Simulation summary

Task: estimate the SevenNet-l3i5 (machine-learned potential) result for MgZn3O4 (space group C2/m).
Answer: lowest optical phonon frequency at Γ (imaginary shown as negative) 119.9 cm-1

Task: estimate the DFT-PBEsol result for ordered Sn₀.₅Si₀.₅O₂ (space group Cmmm, No. 65) (shear strain of +2.25% between the [100] and [010] directions).
Answer: lowest optical phonon frequency at Γ (imaginary shown as negative) 138.2 cm-1

Task: estimate the PET-OMat-S (machine-learned potential) result for ZrSiC2 (space group R3m).
Answer: lowest optical phonon frequency at Γ (imaginary shown as negative) 137.8 cm-1

Task: estimate the DFT-r2SCAN result for CuLiS (space group P6₃/mmc, No. 194) (under biaxial strain of +3% in the (0001) plane).
Answer: lowest optical phonon frequency at Γ (imaginary shown as negative) 29.13 cm-1